reaction RuCp2* → Ru(cyclo[CCHCHCHCH])(Cp)* + H* on Ru(10-15) precovered with 11.8 H per nm², surface cell area 1.69 nm² | RPBE//rev-vdW-DF2 (remark: an adsorbate's ring lies on the surface, and has nearly left its metal; the reactant is unbound in this method, so this means little) | barrier height from the adsorbed reactant to the transition state: 0.52 eV
CH₂CHCH(CH₂)O(ads) → CH₂CHCHCH₂(ads) + O(ads) on the Rh(100) surface | r2SCAN+rVV10//rev-vdW-DF2 (remark: the same calculation in rev-vdW-DF2 missed its lab check) | barrier height from the adsorbed reactant to the transition state: 0.73 eV
reaction Cu(P(CH3)3)(acac)* → Cu(CH3C(O)CHC(CH2)O)(P(CH3)3)* + H* on Al-terminated θ-CuAl2(001) precovered with 5.5 CH3 per nm², 1.83 nm² cell, acac: acetylacetonate | r2SCAN+rVV10//rev-vdW-DF2 (remark: the same calculation in rev-vdW-DF2 missed its lab check on clean surfaces' barriers; the surface itself rearranges; the layer rearranges into a higher form than its reference, and a lower one may exist; it may split as it lands) | barrier height from the adsorbed reactant to the transition state: 1.54 eV
AlI₃_ads → AlI₂_ads + I_ads on aluminum-terminated NiAl(100) | r2SCAN+rVV10//rev-vdW-DF2 (remark: the same calculation in rev-vdW-DF2 missed its lab check; it probably has a faster way to split) | barrier height from the adsorbed reactant to the transition state: 0.00 eV | TS energy vs. gas-phase reactant: -3.18 eV